Simulation summary

Within transition-state theory on optB88-vdW//r2SCAN+rVV10, bis(cyclopentadienyl)dihydridomolybdenum adsorbed on AlN(0001) with 0.75 ML NH2 + 0.25 ML NH3 on the surface Al atoms (1.00 nm² of surface per supercell) (remark: not checked against measurements; the polar slab has an unscreened field) is found to have a molecular desorption activation energy from the local Arrhenius slope at 250 °C of 0.69 eV, a 150 °C rate constant for desorption as the intact molecule, as log10(k/s⁻¹) of 8.7, a 250 °C rate constant for desorption as the intact molecule, as log10(k/s⁻¹) of 10.3, a 350 °C rate constant for desorption as the intact molecule, as log10(k/s⁻¹) of 11.3 and a 450 °C rate constant for desorption as the intact molecule, as log10(k/s⁻¹) of 12.1.